Simulation summary

According to GGA-PBE, AuLaSn (P6_3mc, #186) (in the unit cell of LaAuGe) (remark: doubtful) has a density of states within about 0.2 eV of the Fermi energy of 0.242 states/eV per atom.
At the GGA-PBE level, Ca2Hg3Si (R-3m, #166) shows a density of states within about 0.2 eV of the Fermi energy of 0.509 states/eV per atom.
At the r²SCAN level, NbRh (Pmma, #51) ([010] axis strained uniaxially by -1%) shows a density of states within about 0.2 eV of the Fermi energy of 0.921 states/eV per atom, an average Fermi velocity of 4.297 10⁵ m/s, an energy difference ΔE with respect to the unstrained lattice of 1.611 meV atom⁻¹ and a uniaxial normal stress (compression negative) of -3.406 GPa.
According to DFT-LDA, CrVS4 (P-6m2) (+6.75% shear strain between [11-20] and [0001]) has a density of states within about 0.2 eV of the Fermi energy of 0.506 states/eV per atom and a maximum local spin moment of 0.000 μ_B.